Calculated properties

When Zr$_6$FeIn$_5$ (space group Immm, No. 71) is calculated with DFT-PBEsol, the net spin moment is 0.12 Bohr magnetons per atom.
When MnRuGe (space group P6$_3$/mmc, No. 194) (at the lattice parameters of MnCoGe) is calculated with DFT (LDA), the net spin moment is 0.76 Bohr magnetons per atom.
We ran DFT-PBEsol on Fe$_2$Co$_2$Pd$_3$ (space group R3m, No. 160) and found that its net spin moment is 1.41 Bohr magnetons per atom.
When a nanosheet of CrOCl (uniaxial strain ε$_{yy}$ = +1%, y in-plane and ⊥ shortest lattice vector) is calculated with PBEsol+U, the net spin moment is 1.00 Bohr magnetons per atom.
When L12 UAl$_3$ (+0.75% [001] uniaxial strain) is calculated with DFT (r2SCAN) (remark: not the ground state), the net spin moment is 0.68 Bohr magnetons per atom.
We ran DFT (r2SCAN) on PtFe$_2$Ni$_5$ (space group Cmmm, No. 65) and found that its net spin moment is 1.26 Bohr magnetons per atom.
We ran DFT-PBEsol on MnSTe (space group P-6m2) (remark: not the ground state) and found that its net spin moment is 1.00 Bohr magnetons per atom.
When ScCoF6 (space group R-3) is calculated with BEEF-vdW, the net spin moment is 0.50 Bohr magnetons per atom.
We ran MVS on Ti$_5$MoFe$_6$ (space group Immm, No. 71) (+3.6% [100] uniaxial strain) (remark: doubtful) and found that its net spin moment is 0.44 Bohr magnetons per atom.
We ran DFT-PBEsol on Fe3Co4Sn2 (space group P-3m1) and found that its net spin moment is 1.47 Bohr magnetons per atom.
When CrPt$_5$ (space group P4/mmm, No. 123) is calculated with WC, the net spin moment is 0.14 Bohr magnetons per atom.
When Rh$_3$Ni$_5$ (space group Cmmm, No. 65) is calculated with TM, the net spin moment is 0.73 Bohr magnetons per atom.
We ran MS0 on CuSbF$_6$ (space group R$\bar{3}$, No. 148) and found that its net spin moment is 0.01 Bohr magnetons per atom.
When TaCoNiTi (space group F$\bar{4}$3m, No. 216) is calculated with r²SCAN+SOC, the net spin moment is 0.83 Bohr magnetons per atom.
We ran HISS on CsCrAs2S7 (space group C2) (on the lattice of CsCrP2S7) and found that its net spin moment is 0.27 Bohr magnetons per atom.
When CrAs$_2$Se$_6$ (space group R3, No. 146) is calculated with r²SCAN+rVV10, the net spin moment is 0.23 Bohr magnetons per atom.